First-principles data

OH-terminated m-HfO₂(001) (7.6 bridging OH nm⁻²), surface Hf atom (bonded to 6 O, and to N of the adsorbate; 1.0 Å below the adsorbate-free surface's top heavy atom) beside reacted HfCp(NMe2)3 (turned into C11H24HfN3 (with H from the slab, on Hf and O)), coverage 0.95 per nm² by HSE06 ΔSCF on r²SCAN+rVV10 geometries (remark: its lab check passed, but had no case like this; other products may be lower; less sure for a transition metal in a compound) => Hf 4f7/2 BE shift from the substrate signal 0.22 eV